| crystal | space group | system | method | remark | result |
|---|---|---|---|---|---|
| hexagonal Ta4Al3 | No. 191 | vanadium-for-tantalum substitution (8-fold site), 1/16 substitution | DFT (r2SCAN) | - | density of states within about 0.4 eV of the Fermi energy 0.715 states/eV per atom |
| ZrTi3Ge2 | Fmm2 | - | DFT (r2SCAN) | - | a-axis length 5.304 Å; lattice constant b 5.305 Å; c 14.68 Å; ρ 6.114 g/cc; average nearest-neighbor distance ⟨dNN⟩ 2.697 Å; average bond length from Zr to its 5 closest atoms 2.736 Å |
| NbW2CrN2 | P4mm | - | DFT (r2SCAN) | - | magnetic moment 0.3 Bohr magnetons per atom |
| orthorhombic SiS2 | - | platinum-for-silicon substitution (PtSi), 1/16 substitution | r2SCAN+rVV10 | doubtful | computed maximum gap around the Fermi energy 1.716 eV |
| LaIrAl3 | I4mm | Zr substituting for La, 1 in 5 | LDA+U+SOC | - | density of states within about 0.4 eV of the Fermi energy 0.566 states/eV per atom |
| trigonal In3Se2S | No. 156 | - | r2SCAN+D3(BJ) | - | a-axis length 3.975 Å; c 24.93 Å |
| monoclinic Nb2AsP | No. 5 | carbon-for-phosphorus substitution (CP) (site 2 of 2), 1/9 substitution | DFT (PBEsol) | - | computed gap between the highest occupied and lowest unoccupied levels 0.000 eV |
| trigonal ZrTi2N3 | No. 164 | manganese-for-titanium substitution (MnTi) (site 1 of 2), x_Mn = 25% | DFT (PBEsol) | - | a-axis length 3.056 Å; c 14.63 Å; mean dopant–neighbour distance over the 6 closest atoms 2.043 Å; per-atom volume change ΔV/V0 -2.604 % |